rock-salt MgO, complex of nitrogen on the oxygen site and a magnesium vacancy, charge 0, spin 1/2, about Cs symmetry, nucleus: Mg with 5 O at 2.00 to 2.15 Å, 2.55 Å from the atom with the most spin / PBEsol on HSE06 geometries (remark: this charge is never the stable one) / quadrupole coupling eQVzz/h of ²⁵Mg: 9.88 MHz / net spin on the atom (in its Voronoi cell): 0.006 electrons